Crystal	Symmetry	Case	Method	Result
orthorhombic BeSiN2	Pna21	-	r²SCAN, averaged at 300 K, over all directions	avg. m_h* 1.65 m₀
Cu3AgI4	Pmn21	(100) surface	DFT (r2SCAN)	γ_surf 0.1 J m⁻²
Al6FeGe4S12	I-43m	-	hybrid DFT (HSE06)	calculated E_g (direct) 1.80 eV; calculated band gap with SOC 1.68 eV
Ni4SmLa3	P3m1	-	the free ion's multiplets	effective magnetic moment of the free f ion at 300 K 1.6 Bohr magnetons